Calculated properties

Mg3AuSn in Pmma was studied in r2SCAN, where its density of states at the Fermi level with spin-orbit coupling equals 0.33 per eV per atom.
Mn2Pd4Au3 in C2/m was studied in r2SCAN, where its density of states at the Fermi level with spin-orbit coupling equals 0.27 per eV per atom.
Within r²SCAN+rVV10, LiAgSn2Se4 in Fmm2 is found to have a density of states at the Fermi level with spin-orbit coupling of 0.15 per eV per atom.
Sc4HfAl3 in P4/mmm was studied in r2SCAN, where its density of states at the Fermi level with spin-orbit coupling equals 0.58 per eV per atom and its spin-orbit-corrected cohesive energy E_coh equals 4.45 eV atom⁻¹.
Within r²SCAN+rVV10, LaNpTe6 in Amm2 is found to have a density of states at the Fermi level with spin-orbit coupling of 0.48 per eV per atom.
BaSrCa2Au in P4/mmm was studied in r2SCAN, where its density of states at the Fermi level with spin-orbit coupling equals 0.72 per eV per atom.
LaAgSn2 in Cmcm was studied in r2SCAN, where its density of states at the Fermi level with spin-orbit coupling equals 0.33 per eV per atom.
Within r²SCAN+rVV10, InTe5 in Cm is found to have a density of states at the Fermi level with spin-orbit coupling of 0.60 per eV per atom.
AlSnS2 in I4/mcm was studied in r2SCAN, where its density of states at the Fermi level with spin-orbit coupling equals 0.31 per eV per atom.
SmNi4Sn2 in I4/mcm was studied in r2SCAN, where its density of states at the Fermi level with spin-orbit coupling equals 0.59 per eV per atom.
TaPd2Te3 in P21/m was studied in r²SCAN+rVV10, where its density of states at the Fermi level with spin-orbit coupling equals 0.38 per eV per atom.
Sn6P2Se3S in C2/m was studied in r²SCAN+rVV10, where its density of states at the Fermi level with spin-orbit coupling equals 0.37 per eV per atom.
Within r2SCAN, NiPtZn2 in Fm-3m is found to have a density of states at the Fermi level with spin-orbit coupling of 0.39 per eV per atom and a spin-orbit-corrected cohesive energy E_coh of 3.57 eV atom⁻¹.
Within r2SCAN, Hf4GaGe7 in I-4m2 is found to have a density of states at the Fermi level with spin-orbit coupling of 0.23 per eV per atom.
Within r2SCAN, Hf6PdGe2 in P-62m is found to have a density of states at the Fermi level with spin-orbit coupling of 0.71 per eV per atom.
BaBi2 in C2/m was studied in r²SCAN+rVV10, where its density of states at the Fermi level with spin-orbit coupling equals 0.41 per eV per atom.
Within r2SCAN, AuCu3-type YSn3 in Pm-3m is found to have a density of states at the Fermi level with spin-orbit coupling of 0.61 per eV per atom.
Ca3Au7Ga4 in C2/m was studied in r2SCAN, where its density of states at the Fermi level with spin-orbit coupling equals 0.36 per eV per atom.
Within r²SCAN+rVV10, NaPaTe2 in R-3m is found to have a density of states at the Fermi level with spin-orbit coupling of 0.48 per eV per atom.
Ta4Nb2W5 in P-1 was studied in r2SCAN, where its density of states at the Fermi level with spin-orbit coupling equals 0.83 per eV per atom and its spin-orbit-corrected cohesive energy E_coh equals 7.38 eV atom⁻¹.
Within r2SCAN, Hf2MoNi in Fm-3m is found to have a density of states at the Fermi level with spin-orbit coupling of 0.48 per eV per atom.
FePd9Au2 in P4/mmm was studied in r2SCAN, where its density of states at the Fermi level with spin-orbit coupling equals 0.91 per eV per atom.
Rb3U2HfTe6 in C2/m was studied in r²SCAN+rVV10, where its density of states at the Fermi level with spin-orbit coupling equals 0.30 per eV per atom.
Zr4PtCu in I422 was studied in r2SCAN, where its density of states at the Fermi level with spin-orbit coupling equals 0.97 per eV per atom and its spin-orbit-corrected cohesive energy E_coh equals 5.71 eV atom⁻¹.
Y3HfRh4 in P4/mmm was studied in r2SCAN, where its density of states at the Fermi level with spin-orbit coupling equals 0.51 per eV per atom and its spin-orbit-corrected cohesive energy E_coh equals 5.80 eV atom⁻¹.
Ta5NbIr2 in P-4m2 was studied in r2SCAN, where its density of states at the Fermi level with spin-orbit coupling equals 0.33 per eV per atom and its spin-orbit-corrected cohesive energy E_coh equals 7.64 eV atom⁻¹.
Cu2NiSn in Pmmn was studied in r2SCAN, where its density of states at the Fermi level with spin-orbit coupling equals 0.39 per eV per atom.
HfPdAu4 in C2/m was studied in r2SCAN, where its density of states at the Fermi level with spin-orbit coupling equals 0.31 per eV per atom.
LaIrGeP in P4/nmm was studied in r2SCAN, where its density of states at the Fermi level with spin-orbit coupling equals 0.34 per eV per atom.
RaCoAm2S5 in I4/mcm was studied in r2SCAN, where its density of states at the Fermi level with spin-orbit coupling equals 0.91 per eV per atom.
PuMgSbI in R-3m was studied in r²SCAN+rVV10, where its density of states at the Fermi level with spin-orbit coupling equals 0.57 per eV per atom.
Nb5VSb2 in P-4m2 was studied in r2SCAN, where its density of states at the Fermi level with spin-orbit coupling equals 0.37 per eV per atom.